DFT results

Within r²SCAN, AgSn2Sb [R-3m] (P2/m order with 50% unlike pairs) is found to have a volume per atom of 26 Å³ per atom.

Within MN12-SX, KTlAu2I4 [I222] (-3.6% biaxial strain in the (010) plane) is found to have a calculated band-gap energy of 3.4 eV.

Within SCAN, BAl3N3Sb [P3m1] is found to have an average DOS within approximately ±0.2 eV of the Fermi level of 0.153 states/eV per atom.

InMoN2 [R-3m] was studied in mBEEF, where its calculated band-gap energy equals 0.0 eV.